Q: What does DFT (PBEsol) give for InGaScAlO6 (space group R3)?
A: The lattice constant a is 5.161 Å, the lattice constant c is 13.73 Å, the density is 5.542 g/cm³ and the mean distance to the nearest neighbour is 1.964 Å.